Computed values

| Compound | Case | Method | Remark | Result |
|---|---|---|---|---|
| an isolated pair of neutral Y and Ag atoms | lowest electronic state found | scalar-relativistic r2SCAN | - | ΔE from the lowest to the next-lowest electronic configuration found at R = 0.3 Å 0.67 eV; ΔE from the lowest to the next-lowest electronic configuration found at R = 0.35 Å 0.02 eV; ΔE from the lowest to the next-lowest electronic configuration found at R = 0.4 Å 0.77 eV; ΔE from the lowest to the next-lowest electronic configuration found at R = 0.45 Å 0.18 eV; ΔE from the lowest to the next-lowest electronic configuration found at R = 0.5 Å 0.21 eV; ΔE from the lowest to the next-lowest electronic configuration found at R = 0.6 Å 0.47 eV |
| a-InGaZnO₄ (low density, 4.75 g/cc) | O atom (bonded to 2 In and 2 Zn; to 1 In and 2 Zn without the defect; 3.78 Å from the defect) at interstitial H (charge -1; as a hydroxyl; nearest metals Ga at 2.5 Å, Zn at 2.7 Å, In at 2.8 Å, In at 3.1 Å and In at 3.1 Å) | DFT-r2SCAN | such values missed their lab check; a learned potential made the glass; metals trap two of the electrons, and in HSE06 such forms are almost never as stable as charge +1; includes a lasting rearrangement of the glass | ¹⁷O NMR quadrupolar coupling parameter C_Q -1.14 MHz; electric field gradient asymmetry parameter 0.65 |
| P42/nmc-phase Hf₀.₅Zr₀.₅O₂ whose cation sites are 12.5% Ga and whose O sites are 3.12% vacant, the vacancies compensating the dopant | fully relaxed, single Hf₁₄Zr₁₄Ga₄O₆₂ SQS | DFT (LDA) | the same calculation in r2SCAN+rVV10 missed its lab check; the tetragonal cell is distorted, and is tetragonal only on average | ΔE relative to the polar Pca2_1 phase -43.5 meV per formula unit |
| AsH₃ adsorbate on a bare silicon (100) substrate, p(2×2) buckled-dimer surface | associative (non-dissociative) adsorption at 0.85 nm⁻² | HSE06-D3//r2SCAN+rVV10 | the same calculation in r2SCAN+rVV10 missed its lab check; at best metastable, as a reacted form is lower in r2SCAN+rVV10 | E_ads (negative for stable adsorption) -1.19 eV |